Computed values

* monoclinic ZrO2 of space group P21/c doped with Gd (6.25% of cation sites) and Ti (3.12% of cation sites), compensated by vacancies on 1.56% of O sites, zero stress, one Zr29Gd2TiO63 special quasirandom structure (SQS): r²SCAN+rVV10 (remark: not checked against measurements) orientationally averaged ε_∞ 4.85
* α-Al2O3 (space group R-3c), Mg on Al's site next to interstitial H, in its lowest form at each charge: HSE06 hybrid DFT (remark: the supercell may bias an open shell's anisotropy; not checked against measurements) change in defect formation energy at -1.5% volumetric strain under hydrostatic deformation, charge state +2, Fermi level at the VBM 241 meV, change in defect formation energy at +1.5% volumetric strain under hydrostatic deformation, charge state +2, Fermi level at the VBM -243 meV, ΔE_form (-2% biaxial strain, (001) plane, q = +2, E_F at VBM) 618 meV, ΔE_form (+2% biaxial strain, (001) plane, q = +2, E_F at VBM) -223 meV, formation energy at -1% strain under [100] uniaxial stress relative to the unstrained crystal, charge state +2, energetically most favourable orientation, Fermi level at the valence band maximum 104 meV, formation energy at +1% strain under [100] uniaxial stress relative to the unstrained crystal, charge state +2, energetically most favourable orientation, Fermi level at the valence band maximum -50 meV
* reaction AlH3(N(CH3)3)* → AlH3* + N(CH3)3* on Al-terminated θ-CuAl2(001) precovered with 1.1 dmap per nm², 1.83 nm² cell, dmap: 1-dimethylamino-2-propoxide: harmonic transition-state theory on r²SCAN+rVV10//rev-vdW-DF2 (remark: the same calculation in rev-vdW-DF2 missed its lab check on clean surfaces' barriers; the surface itself rearranges; no saddle was found on the path; may be too fast, as any rise to the separated fragments isn't counted) log10(k_1/s⁻¹), forward step, T = 200 °C 7.2, log10(k_1/s⁻¹), forward step, T = 300 °C 8.6, log10(k_1/s⁻¹), forward step, T = 400 °C 9.6, log₁₀ of the reaction probability per gas-surface collision at 300 °C, without blocking by the layer 0.0
* wurtzite GaN with Zn on 4.17% of the cation sites and Sn on 4.17% of the cation sites, stress-free, one quasi-random Ga44Zn2Sn2N48 cell, single domain: GGA-PBEsol (remark: not checked against measurements) piezoelectric tensor component e33 0.79 C m⁻², piezoelectric tensor component e31 -0.44 C m⁻², piezoelectric tensor component e15 -0.30 C m⁻², effective piezoelectric stress coefficient e31,f of a clamped film -0.64 C m⁻²
* gaseous TaCl4(NSi2H6), name: tetrachloro(disilylamido)tantalum: ωB97X-D3(BJ) length of the shortest bond between central Ta and ligand Cl 2.296 Å, longest Ta–Cl distance from the central atom to a ligand 2.336 Å, Ta–N separation 1.903 Å, smallest ∠(Cl–Ta–Cl) 88 deg, largest angle subtended at Ta by two Cl atoms 174 deg, θ_min(Cl–Ta–N) 93 deg
* an isolated pair of neutral Ni and Se atoms, lowest electronic state found, the interaction energy over the bare nuclei's repulsion: scalar-relativistic r²SCAN (remark: not checked against measurements) φ(r = 0.25 Å) 0.178, φ(r = 0.3 Å) 0.141, φ(r = 0.35 Å) 0.109, φ(r = 0.4 Å) 0.0850, φ(r = 0.45 Å) 0.0675, φ(r = 0.5 Å) 0.0548
* clean (111) surface of rhodium, removal of one surface atom as Rh(g), surface area of 0.75 nm² per cell: rev-vdW-DF2//r²SCAN+rVV10 (remark: not checked against measurements; an upper bound; its electronic state is in doubt; r2SCAN+rVV10's magnetism here may be an artefact) minimum removal energy over the sites sampled, any ligands coming from the surface 7.41 eV
* the gas-phase reaction cyclo[CH2CH2CH2CH2CH2CH2] → cyclo[CH2CH2CH2CH2CHCH] + H2: ωB97M-V (remark: this method missed its lab check on main-group barriers) one-step enthalpy of activation, 298 K 499.3 kJ mol⁻¹, activation entropy ΔS‡ at 298 K, 1 bar, one step 22 J/(mol K)